First-principles data

HgZnSe2 (P3m1) | PET-OMat-S (machine-learned potential) | lowest Γ-point phonon frequency excluding acoustic modes (imaginary reported as negative): 19.60 cm^-1
PtNiSn2 (P-3m1) | GGA-PBE | lowest Γ-point phonon frequency excluding acoustic modes (imaginary reported as negative): 110.2 cm^-1
W2MoS6 (P3m1), biaxial ε_∥ = +1.5%, (0001) plane | r2SCAN+D3(BJ) | lowest Γ-point phonon frequency excluding acoustic modes (imaginary reported as negative): 22.07 cm^-1
ordered Ga0.875Al0.125P (P-4m2) | GGA-PBEsol | lowest Γ-point phonon frequency excluding acoustic modes (imaginary reported as negative): 54.64 cm^-1 | mean high-frequency relative permittivity: 10.33
ZrSi5N8 (Pm) | MACE-MPA-0 (machine-learned potential) | lowest Γ-point phonon frequency excluding acoustic modes (imaginary reported as negative): 40.12 cm^-1
Bi (I41/amd) | PET-OMAD-S (machine-learned potential) | lowest Γ-point phonon frequency excluding acoustic modes (imaginary reported as negative): 29.44 cm^-1
Al2B3N4P (Imm2) | MACE-MPA-0+D3(BJ) (machine-learned potential) | lowest Γ-point phonon frequency excluding acoustic modes (imaginary reported as negative): 181.3 cm^-1
AlN (P63/mmc), +0.75% uniaxial strain along [11-20] | MEAM (force field) | lowest Γ-point phonon frequency excluding acoustic modes (imaginary reported as negative): 149.5 cm^-1
ZnReN2 (P63/mmc) | PET-MAD-S 1.6 (machine-learned potential) (remark: doubtful: it relaxed to a cell whose proportions differ from the given one's by over 8%) | lowest Γ-point phonon frequency excluding acoustic modes (imaginary reported as negative): 52.69 cm^-1
wurtzite CdSe, +1.6% biaxial strain in (0001), no Poisson relaxation | bond-order (force field) | lowest Γ-point phonon frequency excluding acoustic modes (imaginary reported as negative): 57.33 cm^-1
Ta6VC7 (Immm) | PET-OMAD-S (machine-learned potential) | lowest Γ-point phonon frequency excluding acoustic modes (imaginary reported as negative): 66.36 cm^-1
rock-salt ScN (Fm-3m), +1% uniaxial deformation along [001] | PET-MAD-S 1.6 (machine-learned potential) | lowest Γ-point phonon frequency excluding acoustic modes (imaginary reported as negative): 333.0 cm^-1
MgSc2C2 (P-6m2), biaxial ε_∥ = +1%, (0001) plane | GGA-PBE | lowest Γ-point phonon frequency excluding acoustic modes (imaginary reported as negative): 99.56 cm^-1
BaCaAu2Si2 (Pmm2) | PET-OMAD-S (machine-learned potential) | lowest Γ-point phonon frequency excluding acoustic modes (imaginary reported as negative): 59.51 cm^-1
NbP (I41md) | PET-OMAD-S+D3(BJ) (machine-learned potential) | lowest Γ-point phonon frequency excluding acoustic modes (imaginary reported as negative): 179.1 cm^-1
ThHf2O6 (C2/m) | MACE-MPA-0 (machine-learned potential) | lowest Γ-point phonon frequency excluding acoustic modes (imaginary reported as negative): 83.00 cm^-1